{"compound": "Si dangling bond (backed by two Si and one O) with added H near the interface of SiO2 on Si(001) (model 3)", "system": "distance from interface 2 into the Si: 0.8 Å", "method": "r2SCAN", "remark": "one site in one model; shallow levels aren't counted; a lower structure may be missing", "stable defect charge state q from VBM to CBM of Si [e]": 0.00}
{"compound": "niobium nitride (NbN)", "space_group": "Fm-3m", "system": "(110)[1-10] shear loading, all other σ_ij = 0", "method": "r2SCAN", "remark": "in r2SCAN the structure is unstable, or nearly so, even before it's strained", "shortest Nb–N bond length at peak stress among bonds present in the unstrained crystal [angstrom]": 2.1, "d_max(Nb–N) at peak stress over pairs that are neighbors at zero strain [angstrom]": 2.47}
{"compound": "amorphous In2O3", "system": "In atom (bonded to 6 O at 2.11 to 2.25 Å) (the lower in coupling of 2 such), defect-free, quenched sample 4", "method": "HSE06 on r2SCAN geometries", "remark": "such values missed their lab check, which had only other elements; a learned potential made the glass", "¹¹⁵In quadrupole coupling C_Q (eQV_zz/h) [MHz]": 123}
{"compound": "4H-silicon carbide", "space_group": "P6₃mc", "system": "Mn dopant on a Si site (Mn_{Si}), 4H polytype, charge -2, spin 5/2, on the hexagonal site of Si, about C3v symmetry, nucleus: Si with 4 C at 1.82 to 1.90 Å, 3.08 Å from the atom with the most spin, mean of 9 alike", "method": "DD-PBE0 on HSE06 geometries", "remark": "the isotropic part lacks core polarization", "isotropic part of the ²⁹Si hyperfine tensor [MHz]": -5.93, "anisotropic part b of the silicon-29 hyperfine interaction (where A∥ = a + 2b) [MHz]": -0.45}
{"compound": "the gas-phase ion-pair formation e⁻ + AlH2(OMe) → AlH(OMe)⁺ + H⁻ + e⁻", "method": "r2SCAN-D4//ωB97X-D3(BJ)", "remark": "not checked against measurements", "0 K thermochemical limit for the reaction [eV]": 9.72}
{"compound": "cubic boron arsenide", "system": "Sb dopant on an As site (Sb_{As}), neutral charge state", "method": "PBEsol (partly with r2SCAN force constants) + T-matrix and Boltzmann transport", "remark": "the same calculation in r2SCAN missed its lab check", "critical defect concentration for a 10% drop in κ_L at 300 K [cm^-3]": 1.2e+18, "critical defect concentration for a 50% drop in κ_L at 300 K [cm^-3]": 1.3e+19}
{"compound": "an O vacancy in amorphous In-Ga oxide (In:Ga = 3:1)", "system": "mean over sites", "method": "DD-PBE0", "remark": "a learned potential made the glass; not checked against measurements", "lowest one-hop vacancy diffusion barrier, q = +2 [eV]": 0.48}
{"compound": "amorphous InGaZnO4 (cooled at 3 K/ps)", "system": "O atom (bonded to 2 In and 1 Ga; 2.42 Å from the defect) at interstitial H (charge +1; as a hydroxyl; nearest metals In at 2.5 Å, In at 2.7 Å, In at 2.7 Å, Zn at 2.7 Å and Ga at 2.7 Å)", "method": "LAK on r2SCAN geometries", "remark": "such values missed their lab check; a learned potential made the glass", "C_Q(¹⁷O) [MHz]": 4.72}
{"compound": "polar orthorhombic (Pca21) Hf0.5Zr0.5O2 with Lu on 12.5% of the cation sites and Nb on 12.5% of the cation sites", "system": "stress-free, one quasi-random Hf12Zr12Lu4Nb4O64 cell, uniform polarization reversal with the polar and spacer layers swapping roles", "method": "r2SCAN", "remark": "not checked against measurements; another path to the same state is lower", "energy barrier for polarization reversal [meV per formula unit]": 48.8}
{"compound": "cyclo[C(C(C)(CH₂))CCC(CH₂)CHCH] adsorbate on the (10-15) surface of ruthenium", "method": "rev-vdW-DF2", "remark": "this method missed its lab check", "E_f (vs. CH₄(g), H₂(g)) [eV]": 8.07}
{"compound": "gaseous Ru(cod)(CO)3", "system": "10 Pa in 100 Pa of N2, cod: 1,5-cyclooctadiene", "method": "unimolecular rate theory on PBE0-D3(BJ)", "remark": "the same calculation in ωB97M-V missed its lab check on main-group rates; faster routes may be missing", "log10 of the upper limit to the total single-step unimolecular decomposition rate in s⁻¹ at 100 °C": -2.8, "log10 of the upper limit to the total single-step unimolecular decomposition rate in s⁻¹ at 200 °C": 1.6, "log10 of the upper limit to the total single-step unimolecular decomposition rate in s⁻¹ at 300 °C": 4.5, "log10 of the upper limit to the total single-step unimolecular decomposition rate in s⁻¹ at 400 °C": 6.2, "conservative (lower-bound) decomposition temperature, total one-step unimolecular rate of 0.01 s⁻¹ [°C]": 115}
{"compound": "H₃O⁺-promoted hydrolysis of the Si–N bond of the Si3N4 model cluster Si(NH₂)₃-N(SiH₃)₂ in water", "system": "3 additional explicit H₂O, etchant at 1 mol L⁻¹, associative reaction path", "method": "r2SCAN-D4/SMD//B3LYP-D4", "remark": "this method missed its lab check; the change with temperature is unreliable; probably overstates the barrier, as another protonated group would leave first; ωB97M-V's Si-N barriers are far below those from measured etch rates", "decadic logarithm of the Eyring–Polanyi rate per bond in s⁻¹ at 80 °C with etchant at 1 mol dm⁻³": 2.2, "decadic logarithm of the Eyring–Polanyi rate per bond in s⁻¹ at 160 °C with etchant at 1 mol dm⁻³": 3.9}
{"compound": "Ba₃Ti₂O₇ member of the Ruddlesden-Popper homologous series", "system": "I4/mmm film, (001) orientation, biaxial strain of -2%, a ≤ b along the ideal Ruddlesden-Popper axes", "method": "r2SCAN+rVV10", "remark": "this method missed its lab check; r2SCAN+rVV10 missed a lab check of how strain shifts anatase's soft mode", "soft-mode frequency along the a axis [1/cm]": 84, "soft phonon frequency for polarization along b [1/cm]": 84, "ω_soft (E ∥ c) [1/cm]": 140, "relative contribution of the soft mode to the lattice dielectric constant along a": 0.49, "fractional soft-mode contribution to ε_ion along b": 0.49, "fraction of the c-axis ionic permittivity due to the soft mode": 0.23}
{"compound": "the aqueous cleavage of the Si-H bond of Si(OH)F2-H by OH⁻", "system": "3 further explicit waters, etchant at 1 mol/L, associative path", "method": "ωB97M-V/C-PCM//B3LYP-D4", "remark": "this method missed its lab check; the change with temperature is unreliable", "decadic logarithm of the Eyring–Polanyi rate per bond in s⁻¹ at 80 °C with etchant at 1 mol dm⁻³": 1.9}
{"compound": "CF₂O* on Ir(111)", "method": "r2SCAN+rVV10//rev-vdW-DF2", "remark": "the same calculation in rev-vdW-DF2 missed its lab check on binding energies", "ΔG_ads (harmonic approximation, 200 °C, 10 Pa) [eV]": 0.53, "ΔG_ads (harmonic approximation, 300 °C, 10 Pa) [eV]": 0.80, "ΔG_ads (harmonic approximation, 400 °C, 10 Pa) [eV]": 1.06}
{"compound": "W(110) (clean surface)", "system": "C atom (in C5H15N2Si; bonded to 3 H and Si, and to W of the surface) of reacted SiMe2(NMe2)2 (split into C5H15N2Si (on W) and CH3 (on W)), coverage 0.88 × 10¹⁴ cm⁻²", "method": "RPBE ΔSCF on r2SCAN+rVV10 geometries", "remark": "its lab check passed, but had no case like this; other products may be lower", "Fermi-referenced C 1s XPS binding energy calibrated to a single measured peak [eV]": 284.01}